DFT results

formula  space group  theory  calculated energy gap [eV]
tetragonal Ti4Al3Si  I4/mmm  r²SCAN  0.00
NaCoTiO4  P-1  r²SCAN  1.71
orthorhombic SrNb2Se4  Pbcm  HSE  1.06
monoclinic BeGaAlGeN4  Pc  DD-RSH-CAM with spin-orbit coupling  5.38
Fr2O  R-3m  HSE  1.67
triclinic La7Cu6RhO21  P-1  HSE  0.93
Si9O4N6  P21  r²SCANh  1.88
monoclinic PtSnGe  P2_1  r²SCAN  0.00
rhombohedral TeS2  R-3m  HSE06+D3  0.73
tetragonal CsNbTeO6  P4_122  HSE  3.80
orthorhombic Na2AuAs  Cmcm  DD-r²SCANH with spin-orbit coupling  0.62
monoclinic Ag23SbBAs7S32  Cm  r²SCANh  1.66
tetragonal CdIn2SnP4  I-4  evGW0  1.24
tetragonal Li2Mg3SnP4  I-42m  r²SCAN  1.99
orthorhombic BaFeRh3As3  Cmme  r²SCAN  0.00
WTe2S2O15  Cc  r²SCAN+D4  1.73